DFT results

With PET-OMat-S (machine-learned potential), we obtain for Nb2W2CN3 (P3m1, trigonal) a Voigt–Reuss–Hill shear modulus of 207.9 GPa, a Young's modulus (Voigt–Reuss–Hill average) of 517.8 GPa, a C11 of 616.6 GPa, a C12 of 201.2 GPa, a C13 of 175.9 GPa and a C33 of 715.7 GPa.

With PBEsol+DMFT, we obtain for MgCo4Ge6 (I-42m, tetragonal) a maximum dynamically screened moment of a d shell in the paramagnetic state of 0.073 μB, a max. instantaneous d moment of 1.335 μB and a QP mass enhancement of 1.219.

With MS-B86bl, we obtain for Bi_W (next to 6 Se) in TaWSSe3 (P3m1, trigonal) (1 in 6) an electronic DOS in a window of about ±0.4 eV centered on the Fermi energy of 0.428 states/eV per atom.

Calculations on the (010) surface of Sc6SiS5 (C2/m) (16.5 Å film) with HSE06 (remark: doubtful: it includes the strain energy of another functional's geometry) yield a surface energy per unit area of 1.03 J/m^2.

Calculations on Hf2Co12P7 (P-6, hexagonal) with HSE06 yield an electronic DOS in a window of about ±0.4 eV centered on the Fermi energy of 0.208 states/eV per atom, a degree of spin polarisation around EF of 57.01 % and a largest on-site spin moment of 1.731 μB.

Calculations on the (110) face of Sc3Ir2Zn (P4/mmm, tetragonal) (4.5 Å film) with HSE06 yield a workfunction of 3.54 eV.

Calculations on Be_O (site 1 of 3) in γ-Ti3O5 (1 in 20) with HSE06 yield a substitution energy E_sub of 6.04 eV.

Calculations on a 2D sheet of FeTa2S6 (C2/m, monoclinic) (1 layer) with rVV10 yield a magnetization M of 0.23 μB per atom.

Calculations on V_Ca^0 (site 2 of 3) in Ca5Y3S8 (R-3m, rhombohedral) (32-atom cell) with TM yield an electronic DOS in a window of about ±0.4 eV centered on the Fermi energy of 0.239 states/eV per atom.

Calculations on RuCu5 (C2/m, monoclinic) with PBEsol yield a bulk modulus K of 192 GPa.

With r2SCAN, we obtain for D03 Cu3Al a cell parameter a of 5.781 angstrom. In the lab, it shows a = 5.84 Å (β1, unstable phase, about 300 C).

With HSE06, we obtain for W2Fe3Si (P6_3/mmc, hexagonal) an electronic DOS in a window of about ±0.4 eV centered on the Fermi energy of 0.206 states/eV per atom, a degree of spin polarisation around EF of 6.09 % and a largest on-site spin moment of 2.810 μB.